First-principles data

Calculations on SrSn₄Se₂S₃ (Imm2) with vdW-DF2 (remark: doubtful: the cell and its end members may not have kept one structure) yield a SrSn₄Se₅–SrSn₄S₅ mixing energy (Immm endmembers as reference) of 5.938 meV/atom.
Calculations on SrSn4SeS4 (Imm2) with LDA (remark: doubtful: it includes the strain energy of another functional's geometry) yield a SrSn₄Se₅–SrSn₄S₅ mixing energy (Immm endmembers as reference) of -2.551 meV/atom.